Relaxed structures from a DFT study of Sr on Al's site in Ga7AlAs8 (F-43m)

They can include metastable forms and reference structures, such as a clean host or a free molecule. Learned potentials proposed many of the starting structures, and made any amorphous part.

A periodic cell (Al3As32Ga28Sr, charge -1), relaxed in r2SCAN:
64
Lattice="0 11.3396 0 -11.3396 0 0 0 0 11.3396" pbc="T T T"
Al -0.011 5.67 0.012
Al -5.666 11.324 0.011
As -7.092 1.381 1.366
As -1.414 1.421 1.415
As -9.954 4.244 1.368
As -4.242 4.256 1.415
As -7.081 7.095 1.415
As -1.39 7.102 1.389
As -9.917 9.921 1.413
As -4.233 9.946 1.388
Ga -8.5 0.004 2.831
Ga -2.833 0.004 2.831
Ga -11.331 2.837 2.833
Ga -5.68 2.779 2.764
Ga -8.557 5.655 2.765
Ga -2.798 5.708 2.797
Ga -11.332 8.503 2.832
Ga -5.628 8.539 2.796
As -7.295 4.039 4.001
As -4.103 7.234 4.103
As -9.968 1.367 4.247
As -1.416 4.256 4.242
As -7.081 9.92 4.241
As -1.389 9.947 4.231
As -4.252 1.423 4.252
As -9.912 7.084 4.251
Ga -8.55 2.785 5.624
Ga -2.796 8.539 5.628
Ga -2.765 2.779 5.68
Sr -5.746 5.587 5.74
Ga -11.338 5.67 5.667
Ga -8.556 8.57 5.681
Ga -5.666 11.336 5.667
Al -0.013 11.325 5.664
As -7.078 1.435 7.077
As -1.366 1.381 7.091
As -9.901 4.258 7.077
As -1.416 7.095 7.082
As -4.24 9.919 7.082
As -9.956 9.97 7.09
As -4.004 4.042 7.292
As -7.292 7.329 7.291
Ga -8.494 0.015 8.494
Ga -2.831 0.005 8.499
Ga -11.32 2.842 8.494
Ga -5.625 2.786 8.548
Ga -8.549 5.711 8.549
Ga -11.33 8.504 8.5
Ga -2.766 5.653 8.554
Ga -5.681 8.569 8.554
As -9.918 1.418 9.918
As -7.077 4.259 9.899
As -4.251 7.084 9.911
As -1.415 9.921 9.916
As -4.249 1.368 9.967
As -1.367 4.245 9.955
As -9.968 7.087 9.968
As -7.091 9.968 9.954
Ga -11.337 0 11.335
Ga -8.494 2.843 11.32
Ga -2.832 2.836 11.331
Ga -5.667 5.67 11.336
Ga -8.5 8.504 11.329
Ga -2.833 8.502 11.331

A periodic cell (Al3As32Ga28Sr, charge +1), relaxed in r2SCAN with forces of up to 0.23 eV/Å left:
64
Lattice="0 11.3396 0 -11.3396 0 0 0 0 11.3396" pbc="T T T"
Al -0.107 5.664 0.002
Ga -8.491 8.494 0.012
Ga -2.767 8.513 0.047
Al -5.622 11.335 0.005
As -10.005 4.228 1.331
As -7.101 1.403 1.393
As -1.397 1.402 1.402
As -4.15 4.287 1.352
As -7.036 7.093 1.403
As -9.89 9.919 1.415
As -4.228 9.922 1.415
As -1.394 7.092 1.484
Ga -5.402 2.732 2.708
Ga -8.516 5.612 2.665
Ga -0.003 2.823 2.827
Ga -8.493 11.323 2.842
Ga -2.765 11.288 2.824
Ga -2.844 5.717 2.899
Ga -11.244 8.475 2.855
Ga -5.568 8.473 2.864
As -7.334 3.719 3.722
As -10.006 1.326 4.236
As -1.391 9.848 4.241
As -7.038 9.932 4.242
As -4.146 1.377 4.269
As -1.388 4.259 4.252
As -9.78 7.038 4.295
As -4.328 7 4.335
Ga -8.539 2.684 5.614
Ga -2.844 8.438 5.619
Ga -5.646 0.012 5.66
Ga -2.829 2.903 5.714
Ga -11.309 5.673 5.664
Sr -6.722 5.653 5.676
Ga -8.515 8.665 5.724
Al -0.107 11.331 5.671
As -9.815 4.287 7.048
As -4.316 4.324 7.011
As -7.047 1.421 7.082
As -1.393 1.486 7.094
As -1.388 7.085 7.077
As -10.004 10.002 7.104
As -4.153 9.981 7.051
As -7.331 7.604 7.61
Ga -2.83 5.623 8.432
Ga -8.49 0.019 8.48
Ga -2.77 0.049 8.513
Ga -11.25 2.847 8.488
Ga -5.568 2.859 8.475
Ga -0.002 8.51 8.513
Ga -5.41 8.63 8.61
Ga -8.54 5.719 8.651
As -1.394 4.24 9.85
As -9.885 1.414 9.919
As -4.235 1.407 9.928
As -7.047 4.252 9.913
As -7.099 9.948 9.938
As -1.398 9.934 9.934
As -10.005 7.1 10.009
As -4.146 7.067 9.957
Ga -11.308 0.001 11.336
Ga -2.77 2.821 11.287
Ga -8.491 2.853 11.314
Ga -5.646 5.676 11.321

A periodic cell (Al3As32Ga28Sr, atomic moments summing to 0.6 μB), relaxed in r2SCAN:
64
Lattice="0 11.3396 0 -11.3396 0 0 0 0 11.3396" pbc="T T T"
Ga -11.33 0.021 -0.001
Al -0.006 5.71 0.009
Ga -2.819 8.552 0.032
As -7.089 1.354 1.335
As -1.414 1.438 1.419
As -9.948 4.27 1.376
As -4.221 4.294 1.409
As -1.405 7.111 1.42
As -7.049 7.157 1.391
As -9.918 9.935 1.413
As -4.244 9.944 1.447
Ga -5.641 2.774 2.695
Ga -8.585 5.838 2.736
Ga -2.835 0.04 2.847
Ga -0.005 2.855 2.833
Ga -0.017 8.547 2.836
Ga -8.495 11.335 2.83
Ga -2.846 5.764 2.868
Ga -5.593 8.493 2.885
As -7.638 3.823 3.671
As -10.017 1.324 4.236
As -1.404 4.293 4.243
As -7.065 9.934 4.246
As -4.245 1.491 4.284
As -4.319 7.018 4.316
As -9.921 7.166 4.279
As -1.466 9.914 4.263
Ga -8.643 2.737 5.649
Sr -5.953 4.902 5.65
Ga -2.893 8.46 5.633
Ga -5.656 0.014 5.659
Ga -2.722 2.837 5.717
Ga -11.324 5.694 5.664
Ga -8.469 8.559 5.723
Al -0.039 11.268 5.68
As -1.357 1.381 7.105
As -7.04 1.483 7.067
As -9.891 4.295 7.083
As -1.381 7.14 7.078
As -7.071 7.155 7.087
As -4.242 9.934 7.077
As -9.901 9.969 7.099
As -3.9 4.123 7.389
Ga -2.824 0.004 8.502
Ga -8.484 0.059 8.497
Ga -11.304 2.856 8.497
Ga -8.472 5.784 8.501
Ga -11.303 8.544 8.508
Ga -5.677 8.524 8.487
Ga -5.579 2.835 8.583
Ga -2.701 5.779 8.614
As -9.904 1.447 9.927
As -7.062 4.297 9.905
As -9.934 7.105 9.943
As -4.233 7.147 9.941
As -7.081 9.946 9.891
As -1.403 9.941 9.927
As -4.234 1.366 9.973
As -1.351 4.255 9.964
Ga -2.825 2.848 11.335
Ga -8.477 2.871 11.318
Ga -5.649 5.697 11.333
Ga -8.5 8.541 11.313
Al -5.658 11.276 11.329

A periodic cell (Al3As32Ga28Sr, atomic moments summing to 0.6 μB), relaxed in r2SCAN:
64
Lattice="0 11.3396 0 -11.3396 0 0 0 0 11.3396" pbc="T T T"
Ga -2.838 2.841 0.005
Al -0.011 5.693 0.003
Ga -2.837 8.529 0.024
Al -5.683 11.246 0.028
As -7.106 1.355 1.358
As -1.423 1.424 1.416
As -9.974 4.241 1.358
As -4.248 4.279 1.407
As -7.082 7.127 1.387
As -1.418 7.093 1.407
As -9.93 9.919 1.407
As -4.263 9.905 1.465
Ga -5.724 2.821 2.717
Ga -8.625 5.775 2.705
Ga -2.851 0.032 2.839
Ga -0.005 2.834 2.833
Ga -2.869 5.753 2.844
Ga -0.036 8.532 2.827
Ga -8.509 11.328 2.828
Ga -5.638 8.46 2.887
As -7.434 4.079 3.881
As -9.979 1.35 4.239
As -1.418 4.282 4.231
As -9.942 7.133 4.247
As -7.078 9.923 4.246
As -1.448 9.932 4.245
As -4.288 1.486 4.257
As -4.307 7.029 4.305
Ga -8.597 2.816 5.599
Ga -2.884 8.49 5.599
Ga -5.663 0.003 5.662
Ga -2.697 2.765 5.668
Ga -11.337 5.681 5.657
Ga -8.463 8.494 5.687
Al -11.326 11.253 5.662
Sr -5.602 4.853 5.854
As -7.072 1.472 7.048
As -1.337 1.329 7.093
As -9.916 4.277 7.076
As -7.065 7.082 7.053
As -1.396 7.147 7.051
As -9.884 9.918 7.082
As -4.256 9.916 7.072
As -3.688 3.821 7.648
Ga -8.498 0.038 8.486
Ga -11.324 2.845 8.488
Ga -8.5 5.754 8.476
Ga -11.314 8.525 8.504
Ga -5.728 8.511 8.458
Ga -2.837 11.321 8.501
Ga -5.659 2.741 8.646
Ga -2.743 5.824 8.582
As -9.925 1.427 9.911
As -7.094 4.277 9.909
As -1.381 4.256 9.948
As -9.941 7.086 9.932
As -4.278 7.149 9.927
As -7.097 9.938 9.89
As -1.416 9.92 9.924
As -4.246 1.315 10.015
Ga -0.001 0.004 11.335
Ga -8.503 2.837 11.32
Ga -5.667 5.681 11.328
Ga -8.508 8.526 11.302

A periodic cell (Al3As32Ga28Sr, atomic moments summing to 0.6 μB), relaxed in r2SCAN with forces of up to 0.21 eV/Å left:
64
Lattice="0 11.3396 0 -11.3396 0 0 0 0 11.3396" pbc="T T T"
Ga -0.001 0.043 0.007
Ga -8.502 2.884 -0.001
Ga -2.838 2.869 0.011
Ga -5.667 5.708 0
Al -0.02 5.718 0.024
Ga -2.837 8.566 0.044
Al -5.681 11.26 0.029
As -7.104 1.373 1.35
As -1.424 1.456 1.429
As -9.963 4.293 1.389
As -4.244 4.308 1.416
As -1.425 7.126 1.43
As -7.074 7.162 1.398
As -9.939 9.957 1.423
As -4.257 9.939 1.486
Ga -5.688 2.818 2.712
Ga -8.603 5.839 2.749
Ga -8.513 0.022 2.837
Ga -0.005 2.87 2.841
Ga -0.038 8.565 2.84
Ga -2.851 0.066 2.857
Ga -2.868 5.774 2.873
Ga -5.634 8.497 2.902
As -7.569 3.937 3.779
As -1.412 4.305 4.249
As -10.025 1.344 4.252
As -4.277 1.517 4.283
As -4.331 7.035 4.337
As -9.944 7.18 4.278
As -1.481 9.936 4.262
As -7.089 9.959 4.26
Ga -8.647 2.779 5.645
Ga -2.899 8.496 5.642
Ga -5.669 0.033 5.672
Ga -2.71 2.822 5.699
Ga -11.336 5.707 5.669
Ga -8.478 8.549 5.722
Al -0.03 11.259 5.689
Sr -5.809 4.821 5.793
As -1.349 1.375 7.111
As -7.067 1.497 7.076
As -9.916 4.305 7.091
As -7.082 7.136 7.089
As -1.391 7.161 7.079
As -9.896 9.963 7.113
As -4.259 9.959 7.093
As -3.788 3.966 7.556
Ga -2.834 0.021 8.516
Ga -8.506 0.078 8.51
Ga -11.333 2.883 8.506
Ga -8.506 5.785 8.513
Ga -5.715 8.548 8.487
Ga -11.325 8.565 8.522
Ga -5.631 2.788 8.646
Ga -2.733 5.839 8.616
As -9.928 1.472 9.933
As -7.085 4.303 9.921
As -7.109 9.962 9.9
As -1.418 9.958 9.945
As -4.246 1.348 10.025
As -1.382 4.287 9.97
As -9.953 7.128 9.956
As -4.27 7.178 9.951
Ga -8.518 8.562 11.329

A periodic cell (Al3As32Ga28Sr, charge -1), relaxed in r2SCAN:
64
Lattice="0 11.3396 0 -11.3396 0 0 0 0 11.3396" pbc="T T T"
Ga -8.467 2.866 0.001
Ga -2.823 8.511 0.003
As -7.037 1.346 1.329
As -9.989 4.297 1.328
As -1.412 1.423 1.408
As -4.214 4.271 1.398
As -7.063 7.12 1.397
As -1.405 7.094 1.403
As -9.912 9.925 1.407
As -4.241 9.927 1.403
Ga -5.604 2.769 2.744
Ga -8.568 5.73 2.744
Ga -8.484 0.006 2.813
Ga -11.329 2.85 2.813
Ga -2.842 5.74 2.846
Ga -11.334 8.511 2.825
Ga -5.594 8.49 2.847
Ga -2.826 11.338 2.825
As -7.75 3.584 3.532
As -10.032 1.304 4.24
As -1.409 4.269 4.23
As -7.065 9.925 4.23
As -1.46 9.873 4.242
As -4.205 1.44 4.269
As -4.314 7.019 4.279
As -9.894 7.13 4.271
Sr -6.244 5.096 5.474
Ga -5.66 0.009 5.647
Ga -8.621 2.712 5.642
Ga -11.326 5.675 5.648
Ga -2.894 8.443 5.619
Ga -2.76 2.836 5.714
Ga -8.499 8.577 5.717
Al -0.07 11.264 5.662
As -1.363 1.395 7.09
As -7.048 1.455 7.076
As -4.109 4.218 7.141
As -9.878 4.285 7.074
As -1.408 7.098 7.064
As -7.116 7.231 7.144
As -4.236 9.93 7.066
As -9.942 9.972 7.093
Ga -8.491 0.04 8.491
Ga -2.817 0.006 8.491
Ga -11.294 2.843 8.491
Ga -5.558 2.851 8.513
Ga -2.794 5.673 8.506
Ga -8.482 5.774 8.511
Ga -11.329 8.513 8.489
Ga -5.661 8.545 8.506
As -9.893 1.441 9.93
As -4.238 1.376 9.938
As -1.403 4.243 9.896
As -7.061 4.272 9.885
As -9.957 7.095 9.937
As -4.234 7.101 9.91
As -7.092 9.933 9.898
As -1.408 9.924 9.914
Ga -11.33 0.007 11.327
Ga -2.824 2.832 11.316
Ga -5.658 5.676 11.325
Al -0.059 5.68 11.294
Ga -8.504 8.511 11.316
Al -5.654 11.275 11.296

A periodic cell (Al3As32Ga28Sr, charge -1), relaxed in r2SCAN with forces of up to 0.24 eV/Å left:
64
Lattice="0 11.3396 0 -11.3396 0 0 0 0 11.3396" pbc="T T T"
Ga -8.529 2.822 0.021
Ga -2.856 2.824 0.014
Ga -5.701 5.658 0.037
Ga -8.536 8.499 0.022
Ga -2.867 8.49 0.029
Ga -0.026 11.33 0.021
As -7.126 1.383 1.416
As -1.441 1.41 1.439
As -9.966 4.232 1.411
As -4.294 4.209 1.446
As -1.373 7.052 1.364
As -9.952 9.912 1.446
As -4.296 9.998 1.357
As -7.143 7.065 1.451
Ga -2.786 5.615 2.78
Ga -5.726 8.582 2.77
Ga -5.75 2.786 2.856
Ga -0.021 2.825 2.857
Ga -8.564 5.602 2.861
Ga -0.037 8.49 2.854
Ga -8.537 11.331 2.865
Ga -2.86 11.331 2.853
As -3.593 7.755 3.588
As -7.157 4.19 4.221
As -9.928 1.432 4.273
As -4.285 1.394 4.277
As -1.454 4.21 4.294
As -9.959 7.073 4.281
As -7.142 9.896 4.296
As -1.357 10.002 4.287
Sr -5.302 6.141 5.327
Al -11.313 0.051 5.698
Ga -8.518 2.837 5.677
Ga -2.863 2.781 5.745
Ga -0.039 5.659 5.694
Ga -2.766 8.585 5.718
Ga -5.698 11.319 5.694
Ga -8.578 8.497 5.758
As -7.114 1.408 7.11
As -1.42 1.381 7.12
As -9.952 4.241 7.112
As -1.455 7.062 7.137
As -9.979 9.949 7.121
As -4.3 9.893 7.134
As -4.22 4.175 7.167
As -7.225 7.139 7.218
Ga -5.681 2.829 8.522
Ga -0.026 2.82 8.523
Ga -0.032 8.5 8.531
Ga -8.533 11.334 8.526
Ga -2.87 11.329 8.529
Ga -2.865 5.601 8.563
Ga -8.561 5.667 8.556
Ga -5.765 8.496 8.573
As -9.949 1.408 9.946
As -4.275 1.425 9.929
As -7.116 4.24 9.946
As -9.953 7.089 9.945
As -1.454 9.912 9.949
As -1.411 4.234 9.961
As -4.29 7.07 9.954
As -7.127 9.95 9.972
Al -5.702 0.049 11.312
Al -11.321 5.651 11.32

A periodic cell (Al3As32Ga28Sr, atomic moments summing to 0.6 μB), relaxed in r2SCAN with forces of up to 0.16 eV/Å left:
64
Lattice="0 11.3396 0 -11.3396 0 0 0 0 11.3396" pbc="T T T"
Ga -2.811 8.519 0.013
As -7.094 1.371 1.328
As -9.973 4.237 1.317
As -1.425 1.41 1.389
As -4.213 4.281 1.366
As -7.056 7.115 1.371
As -1.419 7.087 1.426
As -9.924 9.91 1.391
As -4.246 9.913 1.422
Ga -5.562 2.751 2.696
Ga -8.582 5.742 2.687
Ga -0.012 2.831 2.793
Ga -11.335 8.505 2.825
Ga -8.504 11.324 2.795
Ga -2.823 11.33 2.823
Ga -2.86 5.722 2.867
Ga -5.611 8.472 2.864
As -7.615 3.694 3.603
As -10.049 1.286 4.204
As -1.396 4.258 4.224
As -7.074 9.938 4.222
As -1.471 9.858 4.242
As -4.212 1.434 4.26
As -4.356 6.979 4.31
As -9.886 7.11 4.258
Ga -5.658 0.003 5.64
Ga -8.65 2.671 5.615
Ga -11.329 5.676 5.639
Ga -2.906 8.426 5.623
Ga -2.755 2.833 5.697
Sr -6.322 5.097 5.695
Ga -8.502 8.585 5.694
Al -0.085 11.254 5.665
As -7.048 1.458 7.048
As -9.869 4.284 7.042
As -1.366 1.401 7.084
As -1.394 7.104 7.063
As -4.223 9.943 7.064
As -9.941 9.967 7.082
As -4.059 4.212 7.17
As -7.14 7.325 7.223
Ga -8.49 0.041 8.47
Ga -2.807 0.009 8.491
Ga -11.288 2.845 8.472
Ga -5.551 2.844 8.51
Ga -2.759 5.695 8.528
Ga -8.495 5.779 8.518
Ga -11.328 8.522 8.49
Ga -5.616 8.595 8.557
As -9.91 1.421 9.901
As -4.24 1.37 9.938
As -1.376 4.239 9.902
As -7.055 4.278 9.862
As -9.968 7.092 9.942
As -4.211 7.112 9.918
As -1.407 9.925 9.913
As -7.097 9.966 9.917
Ga -11.332 0.003 11.321
Ga -2.819 2.831 11.298
Ga -8.477 2.855 11.268
Ga -5.654 5.681 11.297
Al -0.054 5.681 11.323
Ga -8.504 8.512 11.304
Al -5.649 11.292 11.329

A periodic cell (Al3As32Ga28Sr, atomic moments summing to 0.6 μB), relaxed in r2SCAN with forces of up to 0.23 eV/Å left:
64
Lattice="0 11.3396 0 -11.3396 0 0 0 0 11.3396" pbc="T T T"
Al -0.09 5.664 0.005
Ga -2.777 8.509 0.022
Al -5.628 11.33 0.004
As -9.981 4.241 1.333
As -7.053 1.383 1.375
As -1.39 1.41 1.405
As -4.177 4.279 1.383
As -7.037 7.098 1.407
As -9.884 9.922 1.413
As -4.212 9.928 1.407
As -1.402 7.092 1.464
Ga -5.503 2.75 2.73
Ga -8.533 5.651 2.696
Ga -11.324 2.83 2.826
Ga -11.276 8.498 2.838
Ga -5.562 8.486 2.85
Ga -8.472 11.338 2.829
Ga -2.778 11.313 2.828
Ga -2.836 5.715 2.886
As -7.413 3.765 3.76
As -9.996 1.323 4.24
As -1.385 4.258 4.247
As -7.037 9.929 4.236
As -1.404 9.869 4.244
As -4.174 1.402 4.262
As -4.295 7.026 4.31
As -9.83 7.07 4.269
Ga -8.561 2.7 5.637
Ga -2.839 8.45 5.623
Ga -5.641 0.009 5.659
Ga -2.815 2.88 5.701
Sr -6.548 5.598 5.718
Ga -11.312 5.676 5.66
Ga -8.528 8.639 5.688
Al -0.091 11.327 5.672
As -7.044 1.426 7.082
As -1.394 1.463 7.092
As -9.849 4.275 7.063
As -4.244 4.283 7.053
As -1.385 7.089 7.078
As -9.98 10.001 7.094
As -4.179 9.953 7.059
As -7.395 7.56 7.554
Ga -8.468 0.008 8.494
Ga -2.783 0.026 8.504
Ga -11.272 2.839 8.496
Ga -5.561 2.844 8.491
Ga -2.816 5.635 8.455
Ga -11.324 8.51 8.506
Ga -8.557 5.702 8.635
Ga -5.505 8.606 8.588
As -9.877 1.417 9.919
As -4.219 1.398 9.938
As -1.395 4.243 9.871
As -7.044 4.253 9.91
As -4.173 7.075 9.935
As -1.389 9.932 9.927
As -9.994 7.097 10.01
As -7.056 9.961 9.951
Ga -11.304 0.003 11.335
Ga -8.466 2.841 11.328
Ga -2.783 2.832 11.309
Ga -5.641 5.676 11.326
Ga -8.471 8.506 11.337

A periodic cell (Al7As64Ga56Sr, charge +1), relaxed in r2SCAN:
128
Lattice="-11.3396 0 11.3396 0 11.3396 11.3396 -11.3396 11.3396 0" pbc="T T T"
Ga -5.66 5.68 0.022
Ga -8.507 8.505 0.033
As -1.437 1.406 1.404
As -4.237 4.257 1.43
As -7.083 7.088 1.43
As -9.944 9.916 1.424
Ga -5.656 2.838 2.848
Ga -0.023 2.82 2.816
Ga -8.505 5.664 2.842
Ga -8.508 11.307 2.835
As -10.018 12.661 4.221
As -4.235 1.417 4.262
As -7.078 4.255 4.257
As -1.398 4.253 4.255
As -9.919 7.085 4.254
As -4.244 7.086 4.25
As -12.793 9.892 4.252
As -7.083 9.913 4.253
Ga -8.55 14.007 5.615
Ga -8.504 2.841 5.666
Al -5.668 5.678 5.667
Ga -8.506 8.499 5.673
Al -11.397 11.283 5.679
Ga -5.66 11.321 5.662
Ga -17.003 11.353 5.685
Ga -14.161 14.179 5.679
As -9.82 15.624 7.047
As -7.082 1.43 7.09
As -9.92 4.258 7.081
As -4.25 4.257 7.078
As -12.768 7.084 7.085
As -7.083 7.086 7.086
As -1.401 7.079 7.082
As -9.925 9.921 7.081
As -4.237 9.905 7.078
As -15.534 9.963 7.081
As -7.058 12.748 7.086
As -12.719 12.783 7.09
Ga -8.507 0.028 8.504
Ga -8.505 5.671 8.499
Ga -11.335 8.496 8.493
Ga -5.655 8.491 8.502
Ga -0.027 8.518 8.514
Ga -8.487 11.323 8.495
Ga -2.847 11.347 8.501
Ga -14.121 11.368 8.517
Ga -16.994 14.178 8.504
Ga -11.268 14.184 8.494
Ga -14.16 16.995 8.498
Ga -16.83 8.632 8.633
Ga -8.54 17.046 8.653
As -9.937 1.43 9.913
As -12.788 4.256 9.9
As -7.081 4.252 9.912
As -9.92 7.087 9.915
As -4.234 7.072 9.919
As -12.725 9.927 9.929
As -7.071 9.911 9.915
As -1.438 9.931 9.928
As -4.262 12.745 9.931
As -15.562 12.772 9.918
As -9.878 12.759 9.918
As -12.709 15.593 9.896
As -7.051 15.591 9.936
As -15.539 7.074 9.964
As -18.451 9.984 9.987
As -10.001 18.459 10.002
Ga -8.506 2.838 11.313
Al -11.39 5.689 11.281
Ga -8.488 8.494 11.326
Ga -11.304 11.343 11.337
Al -5.684 11.346 11.337
Al -16.945 11.352 11.344
Ga -14.113 14.172 11.314
Ga -17.001 16.996 11.33
Ga -14.126 8.515 11.364
Ga -2.846 8.507 11.351
Ga -8.488 14.184 11.353
Al -11.385 17.002 11.392
As -10.013 4.23 12.663
As -4.273 9.938 12.738
As -18.448 12.719 12.721
As -15.523 15.608 12.72
As -12.719 7.092 12.78
As -7.061 7.087 12.751
As -15.569 9.92 12.764
As -9.882 9.924 12.753
As -12.724 12.749 12.753
As -7.075 12.767 12.771
As -9.924 15.597 12.758
As -12.784 18.436 12.781
Ga -8.551 5.626 14.017
Ga -16.819 14.06 14.056
Ga -14.156 5.679 14.181
Ga -16.996 8.507 14.176
Ga -11.269 8.499 14.178
Ga -14.121 11.314 14.171
Ga -8.49 11.35 14.184
Ga -11.336 14.185 14.182
Ga -14.196 17.054 14.23
Ga -16.937 19.825 14.193
Ga -11.352 19.834 14.188
Ga -14.184 22.661 14.169
As -18.733 15.084 15.078
As -9.835 7.056 15.617
As -12.709 9.897 15.59
As -7.059 9.931 15.594
As -15.532 12.715 15.609
As -9.919 12.765 15.59
As -12.765 15.595 15.598
As -15.667 18.368 15.645
Ga -14.155 8.497 16.995
Ga -8.55 8.649 17.041
Al -11.384 11.399 16.991
Ga -14.2 14.225 17.049
Ga -22.656 17.008 17.007
Sr -17.959 17.003 17.007
Ga -11.346 17.013 17.008
Ga -14.207 19.784 16.966
As -12.784 12.776 18.431
As -15.662 15.645 18.365
As -10.006 10.009 18.451
As -18.715 18.934 18.924
Ga -16.933 14.194 19.82
Ga -11.354 14.19 19.831
Ga -14.207 16.966 19.785
Ga -11.342 11.339 22.674
Ga -14.184 14.175 22.665

A periodic cell (Al7As64Ga56Sr, charge -1), relaxed in r2SCAN:
128
Lattice="-11.3396 0 11.3396 0 11.3396 11.3396 -11.3396 11.3396 0" pbc="T T T"
Ga -2.827 2.833 0.004
Ga -8.506 8.515 0.009
As -1.41 1.423 1.427
As -4.242 4.259 1.422
As -7.079 7.096 1.42
As -9.916 9.933 1.429
Ga -5.661 2.839 2.839
Ga -8.499 5.678 2.838
Ga -11.338 8.512 2.837
Ga -14.168 11.34 2.836
As -4.245 1.42 4.259
As -7.081 4.258 4.257
As -1.403 4.256 4.254
As -9.918 7.094 4.258
As -4.247 7.093 4.257
As -12.775 9.906 4.253
As -7.083 9.935 4.252
As -10.007 12.672 4.282
Ga -8.498 2.838 5.678
Ga -11.341 5.674 5.676
Al -5.663 5.675 5.672
Ga -8.499 8.514 5.672
Ga -17.001 11.335 5.678
Al -11.394 11.285 5.682
Ga -8.588 14.086 5.697
Ga -14.163 14.179 5.674
As -7.08 1.419 7.095
As -9.918 4.257 7.096
As -4.246 4.26 7.09
As -12.756 7.091 7.094
As -7.079 7.091 7.088
As -1.406 7.093 7.092
As -15.582 9.923 7.098
As -9.919 9.928 7.091
As -4.244 9.931 7.092
As -12.746 12.762 7.091
As -7.057 12.775 7.108
As -9.899 15.621 7.11
Ga -11.336 2.835 8.515
Ga -8.498 5.676 8.512
Ga -17.017 8.527 8.53
Ga -11.33 8.508 8.502
Ga -5.663 8.509 8.509
Ga -19.845 11.347 8.517
Ga -14.165 11.349 8.504
Ga -8.493 11.349 8.502
Ga -17.001 14.179 8.512
Ga -11.324 14.185 8.506
Ga -14.166 17.014 8.51
As -9.914 1.428 9.936
As -12.771 4.251 9.911
As -7.083 4.254 9.932
As -15.579 7.097 9.925
As -9.921 7.094 9.924
As -4.247 7.09 9.931
As -18.43 9.926 9.927
As -12.746 9.929 9.926
As -7.084 9.928 9.923
As -1.416 9.926 9.931
As -15.581 12.758 9.923
As -9.908 12.766 9.928
As -12.747 15.594 9.925
As -7.073 15.605 9.917
As -4.246 12.736 9.954
As -9.949 18.438 9.963
Ga -16.999 5.679 11.338
Al -11.391 5.683 11.285
Ga -14.165 8.509 11.349
Ga -8.494 8.505 11.343
Ga -22.675 11.345 11.347
Al -16.99 11.299 11.294
Ga -11.328 11.346 11.344
Al -5.672 11.342 11.344
Ga -14.166 14.181 11.342
Ga -8.485 14.192 11.341
Al -11.338 17.008 11.348
Ga -19.838 14.177 11.364
Ga -17.005 17.009 11.353
Ga -14.167 19.85 11.351
As -10.004 4.285 12.676
As -4.247 9.952 12.738
As -18.385 12.685 12.684
As -12.727 18.433 12.741
As -12.744 7.096 12.759
As -7.062 7.111 12.773
As -15.579 9.93 12.757
As -9.908 9.928 12.764
As -12.744 12.765 12.764
As -7.08 12.761 12.761
As -15.559 15.615 12.768
As -9.915 15.597 12.76
Ga -8.582 5.696 14.091
Ga -16.964 14.103 14.101
Ga -14.162 5.678 14.178
Ga -17 8.517 14.176
Ga -11.325 8.509 14.185
Ga -14.167 11.348 14.182
Ga -8.484 11.34 14.19
Ga -19.839 11.364 14.173
Ga -22.658 14.176 14.174
Ga -11.331 14.189 14.188
Ga -14.147 17.075 14.183
Ga -16.935 19.866 14.185
As -19.083 14.924 14.928
As -9.897 7.112 15.619
As -12.747 9.929 15.594
As -7.074 9.913 15.603
As -15.561 12.773 15.618
As -9.914 12.76 15.597
As -12.759 15.6 15.599
As -15.537 18.472 15.567
Sr -17.478 16.615 16.639
Ga -14.166 8.511 17.013
Al -11.336 11.35 17.01
Ga -17.003 11.352 17.008
Ga -22.663 17.014 17.011
Ga -14.18 19.836 16.998
Ga -14.143 14.184 17.078
Ga -19.842 19.885 17.086
As -9.949 9.962 18.44
As -12.726 12.74 18.436
As -15.531 15.563 18.479
As -18.477 18.528 18.531
Ga -14.175 16.994 19.843
Ga -14.165 11.348 19.855
Ga -16.934 14.185 19.87
Ga -19.842 17.084 19.887
Ga -22.673 19.855 19.856
